Calculated properties

## hydrogen-covered silicon (001)-2×1 surface containing nonrebonded SB steps, reaction GeH2(g) + H* → GeH3* (insertion in a surface bond) at a surface Si atom at a step's edge, 4.73 nm² cell
ωB97M-V//r²SCAN+rVV10 results
remark: not checked against measurements
adsorption energy before reaction (negative if bound): -0.76 eV
reaction energy (from the separated reactants to the product): -1.89 eV

## otherwise H-covered Si(001)-2×1, with one As atom just under the site, reaction Si2H6(g) → SiH3* + SiH3* (dissociative adsorption) at the two atoms of one dimer (bare Si and bare Si), 2.36 nm² cell
RPBE//r²SCAN+rVV10 results
remark: not checked against measurements
adsorption energy before reaction (negative if bound): 0.36 eV
reaction energy (from the separated reactants to the product): -1.05 eV

## clean Ge(001)-(2×1), reaction SiHCl3(g) → SiHCl2* + Cl* (dissociative adsorption; the two halves go to the two atoms of one dimer) at whichever two nearby dimer atoms give the lowest path (bare Ge and bare Ge), 2.56 nm² cell
r²SCAN+rVV10 results
remark: not checked against measurements
adsorption energy before reaction (negative if bound): -0.42 eV
reaction energy (from the separated reactants to the product): -1.63 eV

## β-Si3N4(0001) terminated with 6.0 NH2 and 6.0 NH groups per nm², reaction N-SiH(NMe2)2* + NH3 → N-SiH(NH2)(NMe2)* + HNMe2 (co-reactant's ligand exchange; following N-H* + SiH(NMe2)3 → N-SiH(NMe2)2* + HNMe2; the grafted Si is bonded to one NH of the surface), 1.50 nm² cell
r²SCAN+rVV10 results
remark: not checked against measurements
adsorption energy before reaction (negative if bound): -0.40 eV
reaction energy (from the separated reactants to the separated products): 0.13 eV
reaction energy (from the separated reactants to the separated products, at the best site found): 0.08 eV
reaction energy (from the separated reactants to the adsorbed products, before desorption): -0.22 eV
desorption energy of the gaseous product: 0.35 eV

## hydrogen-terminated 4H-SiC(0001) surface, reaction AlCH3(g) + H* → AlH(CH3)* (insertion in a surface bond) at a surface Si atom, 0.98 nm² cell
rev-vdW-DF2//r²SCAN+rVV10 results
remark: not checked against measurements
adsorption energy before reaction (negative if bound): -0.23 eV
reaction energy (from the separated reactants to the product): -1.21 eV

## monolayer MoSe2, etch step Cl2(g) → Cl (held as an anion, near the surface but with no covalent bond to it) + Cl (on 1 Se) (Cl2 breaking its Cl-Cl bond), 1.51 nm² cell
rev-vdW-DF2//r²SCAN+rVV10 results
remark: not checked against measurements
adsorption energy before reaction (negative if bound): -0.31 eV
reaction energy (from the separated reactants to the product): 0.40 eV

## α-cristobalite SiO2(101) with 4.9 F atoms per nm², ligand transfer F* + BBr3 → Br* + BFBr2, which hands Br to a top Si atom (originally bonded to 3 O and 1 F), 1.63 nm² cell
HSE06-D3(BJ)//r²SCAN+rVV10 results
remark: not checked against measurements
adsorption energy before reaction (negative if bound): -0.44 eV
reaction energy (from the separated reactants to the separated products): -0.16 eV
reaction energy (from the separated reactants to the adsorbed products, before desorption): -0.54 eV
desorption energy of the gaseous product: 0.38 eV

## pristine wurtzite ZnO(10-10), reaction Hf(NEtMe)4 → Hf(NEtMe)3* + NEtMe* (dissociative adsorption), 1.34 nm² cell
RPBE//r²SCAN+rVV10 results
remark: not checked against measurements
adsorption energy before reaction (negative if bound): -0.40 eV
reaction energy (from the separated reactants to the product, at the best site found): -0.91 eV

## fluorinated monoclinic HfO2(-111), with 18.3 F per nm², ligand transfer F* + Sn(acac)2 → acac* + SnF(acac), which hands acac to a top Hf atom (originally bonded to 5 F and 3 O), 1.31 nm² cell
rev-vdW-DF2//r²SCAN+rVV10 results
remark: not checked against measurements; the starting site has a lower form; the surface is metastable, as it has a lower form
adsorption energy before reaction (negative if bound): -0.64 eV
reaction energy (from the separated reactants to the separated products): -0.59 eV
reaction energy (from the separated reactants to the adsorbed products, before desorption): -1.89 eV
desorption energy of the gaseous product: 1.30 eV

## hydrogen-passivated silicon (001) surface with 2×1 periodicity, reaction BCl3(g) + H* → BCl2* + HCl(g) (exchange with a surface group; the two bonds swap partners) at a surface Ge atom next to Si, 2.36 nm² cell
RPBE//r²SCAN+rVV10 results
remark: not checked against measurements
adsorption energy before reaction (negative if bound): 0.21 eV
reaction energy (from the separated reactants to the separated products): 0.78 eV
reaction energy (from the separated reactants to the adsorbed products, before desorption): 0.93 eV
desorption energy of the gaseous product: -0.16 eV

## clean InP (111)A substrate with the (2×2) surface structure, reaction Zn(C2H5)2(g) → ZnC2H5* + C2H5* (dissociative adsorption; ZnC2H5 goes to the P atom and C2H5 to the In atom) at two bonded surface atoms (bare In and bare P), 1.80 nm² cell
RPBE//r²SCAN+rVV10 results
remark: not checked against measurements
adsorption energy before reaction (negative if bound): 0.39 eV
reaction energy (from the separated reactants to the product): -0.81 eV

## non-crystalline InGaZnO4 with 6.9 surface OH per nm², reaction O-Sn(OMe)3* + H2O → O-Sn(OH)(OMe)2* + MeOH (co-reactant's ligand exchange; following O-H* + Sn(OMe)4 → O-Sn(OMe)3* + MeOH; the grafted Sn is bonded to one O and one OH of the surface), 1.16 nm² cell
HSE06-D3(BJ)//r²SCAN+rVV10 results
remark: not checked against measurements; one patch of a glass that a learned potential made
adsorption energy before reaction (negative if bound): -0.99 eV
reaction energy (from the separated reactants to the separated products): 0.21 eV
reaction energy (from the separated reactants to the separated products, at the best site found): 0.00 eV
reaction energy (from the separated reactants to the adsorbed products, before desorption): -0.67 eV
desorption energy of the gaseous product: 0.89 eV

## LaF3(0001), ligand transfer F* + SiCl4 → Cl* + SiFCl3, which hands Cl to a top La atom (originally bonded to 9 F; already with 1 Cl in place of as many F), 1.33 nm² cell
r²SCAN+rVV10 results
remark: not checked against measurements
adsorption energy before reaction (negative if bound): -0.65 eV

## (-111)-oriented β-ZrF4 surface, ligand transfer F* + SiCl4 → Cl* + SiFCl3, which hands Cl to a top Zr atom (originally bonded to 6 F), 1.80 nm² cell
HSE06-D3(BJ)//r²SCAN+rVV10 results
remark: not checked against measurements
adsorption energy before reaction (negative if bound): -0.59 eV
reaction energy (from the separated reactants to the separated products): -0.24 eV
reaction energy (from the separated reactants to the adsorbed products, before desorption): -0.69 eV
desorption energy of the gaseous product: 0.45 eV

## 5-coordinated surface site of GaF3 (01-12), ligand transfer F* + SiCl2(CH3)2 → Cl* + SiFCl(CH3)2, which hands Cl to a top Ga atom (originally bonded to 5 F), 2.01 nm² cell
ωB97M-V//r²SCAN+rVV10 results
remark: not checked against measurements
adsorption energy before reaction (negative if bound): -1.06 eV
reaction energy (from the separated reactants to the adsorbed products, before desorption): -1.64 eV

## α-Al2O3(0001), hydroxylated, 15.3 bridging OH groups/nm², reaction O-H* + Hf(MeCp)2Me(OMe) → O-Hf(MeCp)2(OMe)* + CH4 (first ligand exchange), 1.37 nm² cell
ωB97M-V//r²SCAN+rVV10 results
remark: not checked against measurements
adsorption energy before reaction (negative if bound): -1.07 eV
reaction energy (from the separated reactants to the separated products): -1.26 eV
reaction energy (from the separated reactants to the separated products, at the best site found): -2.02 eV
reaction energy (from the separated reactants to the adsorbed products, before desorption): -1.52 eV
desorption energy of the gaseous product: 0.26 eV

## clean Si(001)-(2×1), reaction SiH2Cl2(g) → SiHCl2* + H* (dissociative adsorption; SiHCl2 goes to the P atom and H to the Si atom) at the two atoms of one dimer (bare Si and bare P), 2.36 nm² cell
r²SCAN+rVV10 results
remark: not checked against measurements
adsorption energy before reaction (negative if bound): -0.46 eV
reaction energy (from the separated reactants to the product): -1.53 eV

## clean GaN(10-10) with its in-plane lattice constants changed by +3.0%, reaction NH3(g) → NH2* + H* (dissociative adsorption; NH2 goes to the Ga atom and H to the N atom) at two bonded surface atoms (bare Ga and bare N), 1.40 nm² cell
HSE06-D3(BJ)//r²SCAN+rVV10 results
remark: not checked against measurements
adsorption energy before reaction (negative if bound): -1.54 eV
reaction energy (from the separated reactants to the product): -1.97 eV

## clean Si0.75Ge0.25(001)-2×1, strained to the lattice of Si (−1.0%), reaction SiH4(g) → SiH3* + H* (dissociative adsorption; SiH3 goes to the Ge atom and H to the Si atom) at the two atoms of one dimer (bare Si and bare Ge), 2.36 nm² cell
HSE06-D3(BJ)//r²SCAN+rVV10 results
remark: not checked against measurements; one random arrangement of the alloy
adsorption energy before reaction (negative if bound): -0.57 eV
reaction energy (from the separated reactants to the product): -1.96 eV